First-principles data

transition-state theory on optB88-vdW//r2SCAN+rVV10 run on non-crystalline TiO2 with 4.1 surface OH groups per square nanometer, bis(ethylcyclopentadienyl)ruthenium adsorbed on a full inhibitor layer of bis(dimethylamino)dimethylsilane (bound by SiMe2(NMe2)2 + H* → SiC4H12N* + C2H7N; 2.0 per nm²), less one molecule per cell,, 1.46 nm² cell, gas at 10 Pa (remark: not checked against measurements; one patch of a glass that a learned potential made; with estimated vibrations) finished: log10 θ_mol,eq (fractional, non-reactive) at 250 °C = -3.0
r2SCAN run on α-quartz silica, C at the O position adjacent to Sn at the Si position (C_O–Sn_Si), charge -1, C1 symmetry, local vibrational mode: the only one, mainly a stretch of Si-C, in a phonon gap finished: mode kinetic energy fraction on the defect C = 0.67, mode KE fraction on one Si (1.78 Å from defect C) = 0.23, vibration angle of the defect's C atom with respect to the c-axis = 66 °
BEEF-vdW on rescaled rev-vdW-DF2 geometries run on Ti substituting for one Ir atom at a depth of 2.3 Å in Al/Ir-terminated IrAl(110) (remark: the same calculation in rev-vdW-DF2 missed its lab check on pure metals) finished: substitution energy E_sub (Ti on the Ir site, elemental solid reference states) = 0.61 eV, impurity segregation energy, E(this site) − E(same site type 4.4 Å deep) = -1.01 eV
r2SCAN+rVV10 run on hydrogenated a-SiCN containing 39 atom % H (Si36N22C28H54 supercell), reaction Si-H + H2 → Si-H + H2 of one molecule with one Si-H bond, at the bond with the lowest transition state found (remark: barely checked against measurements; the glass is a bond-switching model; probably about 0.2 eV too low, to judge by coupled cluster on molecules) finished: E_act with respect to the molecule's most favorable state next to the bond = 1.60 eV
PBE0-D3(BJ)//ωB97X-D3(BJ) run on oxygen atom transfer between VOCl3 and CO to give VCl3 and CO2 in the gas phase (remark: the same calculation in ωB97M-V missed its lab check on activation energies; spin-contaminated; part of the path wasn't followed, so the barrier may be higher) finished: enthalpy of the singlet transition state relative to the separated reactants at 298 K = 121.7 kJ mol⁻¹
LAK with a full core hole on r2SCAN geometries run on InGaZnO4 (amorphous, low density, 5.53 g/cm³), O atom (neighbours In at 2.06 Å (which has 5 O), In at 2.10 Å (5 O), In at 2.12 Å (5 O), Zn at 2.23 Å (5 O)), defect-free, quenched sample 4, 1 eV broadening, energy scale calibrated to ZnO's measured peak (remark: not checked against measurements; a learned potential made the glass) finished: O K-edge absorption intensity at the top of peak 1 of 4 (as a cross section) = 1.03 Mb, O K-edge XANES peak height (absolute cross section, 2nd of 4 peaks) = 0.79 Mb, σ_abs at the 3rd of 4 O K-edge peaks = 0.61 Mb, O K-edge NEXAFS peak height (absolute cross section, 4th of 4 peaks) = 0.47 Mb
PBEsol run on rock salt-type Al0.75Sc0.25N:B (4.17% of cations), stress-free, one quasi-random Al34Sc12B2N48 cell (remark: the same calculation in r2SCAN+rVV10 missed its lab check) finished: total energy difference with respect to the wurtzite phase = 93.2 meV per formula unit
RPBE run on interstitial F at the Σ7 (321)[-111] symmetric tilt grain boundary in CsCl-type NiAl, 1.09 solute atoms per nm² (remark: not checked against measurements) finished: segregation energy from the same sort of site in bulk NiAl (negative if bound) at the most stable site = -1.66 eV